Formula & Space group & System & Method & Remark & Result \\
\hline
dehydrated a-SiO₂ surface carrying free OH groups (1.4 per nm²) alongside strained, exposed Si atoms & - & C atom (bonded to 3 H and Al; one of 2 alike) of intact adsorbed AlMe2Cl, adsorbed at a surface density of 0.69 × 10¹⁴ per cm² & r2SCAN on r2SCAN+rVV10 geometries & one small patch, and a learned potential made the glass; the surface is metastable, as it has a lower form; at best metastable, as a reacted form is lower & net Bader charge of the carbon atom in the ground state -0.70 e; Bader charge on core-ionised C, counting the hole's positive charge -1.35 e; increase in the adsorbate's Bader electron population with the core hole (an overestimate of the charge transfer) 0.08; spread of the C 1s initial-state shifts across like atoms (highest minus lowest) 0.30 eV \\
In–O scission by 2 HF(aq) in the In(OH)₂(H₂O)-OIn(OH)₂(H₂O) cluster representing In₂O₃ & - & microsolvated by 3 additional H2O, c(preassociated etchant) = 1 mol/L, entering ligand first adds to the metal center & r2SCAN-D4/SMD//B3LYP-D4 & this method missed its lab check; includes the metal's uptake of water; the metal may hold too few waters; forms with a further bridge, which can be much lower, were left out & free energy of the pre-reaction complex with respect to the isolated reactants at 25 °C -89.5 kJ mol⁻¹; Gibbs energy of activation for TS1 measured from the separated reactants (In-F formation and H transfer, 25 °C) -72.4 kJ mol⁻¹; relative Gibbs energy ΔG of the intermediate (bond uncleaved, incoming non-water group bound to the metal, 25 °C, separated reactants as zero) -119.3 kJ mol⁻¹; G_rel(TS2) at 25 °C (In–O bond rupture, isolated reactants = 0) -81.8 kJ mol⁻¹; ΔG of the product complex vs. separated reactants (25 °C) -96.4 kJ mol⁻¹ \\
low-density a-InGaZnO₄ (ρ = 5.53 g/cm³) & - & O atom (bonded to 1 In and 2 Ga at 1.84 to 2.09 Å), sample 6, generated by quenching, no defect introduced & LAK on r2SCAN geometries & such values missed their lab check; a learned potential made the glass & electric quadrupole coupling constant C_Q of the O-17 nucleus 5.21 MHz \\
elementary step SiBr* + * → Br* + Si* on Mo(110) with 14.3 Si/nm² pre-adsorbed & - & slab cell with a surface area of 1.12 nm² & r2SCAN+rVV10//rev-vdW-DF2 & not checked against measurements; the surface itself rearranges; the layer rearranges into a higher form than its reference, and a lower one may exist & ΔE of reaction with adsorbates at infinite separation -0.15 eV \\
barium rhodium silicide BaRh₂Si₂ & P2₁/c & r²SCAN geometry, b < c < a setting & LAK + Boltzmann transport with a constant mean free path & the same calculation in r2SCAN missed its lab check; the mean Hall coefficient's sign depends on the scattering that is assumed; so anisotropic that a polycrystal's value can lie far from the mean & direction-averaged ordinary low-field Hall coefficient RH at 295 K (negative for electrons) 0.482 ×10⁻¹⁰ m³/C \\
gaseous TaO(OMe) & - & name: methoxooxotantalum & B2GP-PLYP-D3(BJ)//ωB97X-D3(BJ) & - & E(triplet) − E(singlet) 0.37 eV \\
clean (110) facet of W & - & trimethoxy(phenyl)silane adsorbed, in-plane cell area 1.13 nm² & optB88-vdW//r2SCAN+rVV10 & not checked against measurements; crowded by its periodic images & molecular adsorption energy (negative if bound) -3.76 eV \\
BuPO3H2 adsorbed on bare β-Mo2N(001) & - & undissociated, 0.69 molecules/nm² & rev-vdW-DF2 & partly dissociated, with a bond stretched by over 18%; the surface is metastable, as it has a lower form; at best metastable, as a reacted form is lower in r2SCAN+rVV10 & shortest O(adsorbate)-Mo(surface) bond length 2.06 Å \\